DFT results

## PdCd3 [Pm-3m], +3% uniaxial strain along [001], other dimensions held
GGA-PBEsol results
lowest optical phonon at the zone centre (negative if imaginary): 82.55 cm⁻¹

## HfZrW₂Mo₂ [Imm2, #44]
vdW-DF-C09 results
lowest optical phonon at the zone centre (negative if imaginary): 131.5 cm⁻¹

## InCl [Cmcm, #63]
LDA results
lowest optical phonon at the zone centre (negative if imaginary): 26.57 cm⁻¹

## CuCd [Pm-3m, #221], (001) biaxial strain, ε = +1.5%
r²SCAN results
lowest optical phonon at the zone centre (negative if imaginary): 156.6 cm⁻¹

## CaCeCoO₄ [Aem2, #39]
MACE-MPA-0 (machine-learned potential) results
lowest optical phonon at the zone centre (negative if imaginary): -100.5 cm⁻¹

## PbSiGe₂ [P-4m2, #115]
MACE-MPA-0 (machine-learned potential) results
lowest optical phonon at the zone centre (negative if imaginary): 56.24 cm⁻¹

## 4H-SiC [P63mc], +2.4% biaxial strain in the (0001) plane, other dimensions held
non-SCC DFTB (tight binding) results
lowest optical phonon at the zone centre (negative if imaginary): 187.8 cm⁻¹

## BaSrBi₄O₁₂ [P2/m, #10]
MACE-MPA-0+D3(BJ) (machine-learned potential) results
lowest optical phonon at the zone centre (negative if imaginary): 37.36 cm⁻¹

## alpha-cristobalite SiO2 [P41212]
PBEsol+D3(BJ) results
lowest optical phonon at the zone centre (negative if imaginary): 69.25 cm⁻¹

## V₄C₂AsCl [P-6m2, #187]
SevenNet-0 (machine-learned potential) results
lowest optical phonon at the zone centre (negative if imaginary): -59.80 cm⁻¹

## Bi2Te2Se [R-3m], -4.5% biaxial strain in the (0001) plane
PBE+D3(BJ) results
lowest optical phonon at the zone centre (negative if imaginary): 39.83 cm⁻¹

## SrAl₂HfO₆ [R32, #155]
r²SCAN results
lowest optical phonon at the zone centre (negative if imaginary): -229.8 cm⁻¹

## ZrTaTi2Si4 [Pmm2]
PET-OMat-S (machine-learned potential) results
lowest optical phonon at the zone centre (negative if imaginary): 36.08 cm⁻¹

## CrTaC2 [P4/mmm]
GGA-PBE results
lowest optical phonon at the zone centre (negative if imaginary): 162.9 cm⁻¹

## BaSb₂O₆ [P-31m, #162], +2.4% biaxial strain parallel to (0001), zero out-of-plane strain
GGA-PBE results
lowest optical phonon at the zone centre (negative if imaginary): 75.20 cm⁻¹

## CaBe₂As₂ [P-3m1, #164], uniaxial strain ∥ [0001]: -2%
PET-OMAD-S+D3(BJ) (machine-learned potential) results
lowest optical phonon at the zone centre (negative if imaginary): 99.84 cm⁻¹